Computed values

## ordered TiGa0.5Al0.5 [P4/mmm], ε = +4.5% along [110], all other strain components zero
GGA-PBE results
average nearest-neighbor distance: 2.816 Å
shortest Ti–neighbor distance in the first coordination shell: 2.802 Å
maximum first-shell bond length around titanium: 2.919 Å

## WTiO5 [Amm2], (001) in-plane biaxial strain of +1.2%
r²SCAN results
maximum first-shell bond length around oxygen: 2.009 Å
perpendicular strain ε_⊥ along the (001) normal: -0.754 %